| Crystal | System | Theory | Remark | Relative contribution of the named vibration to the band [%] |
|---|---|---|---|---|
| OH-terminated α-Al2O3(0001) with 15.3 bridging OH nm⁻² | band of the antisymmetric deformation of SiH3 bonded to O (mixed with the O-Si stretch of SiH3 bonded to O; 2 modes per cell) at the reacting site after the step O-H* + SiH3(NSi2H6) → O-SiH3* + disilazane, cell covering 1.4 square nanometres | r2SCAN+rVV10 | the product may have lower forms | 76 |
| dried amorphous SiO2 surface exposing strained silicon atoms and bearing 1.4 free OH groups per square nanometer | band of the Si-O stretch of OH bonded to Si (mixed with the motion of the slab's own bonds; one mode per cell) at the reacting site before the step O-H* + SiMe3(NMe2) → O-SiMe3* + HNMe2, cell covering 1.5 square nanometres | r2SCAN+rVV10 | one small patch, and a learned potential made the glass | 80 |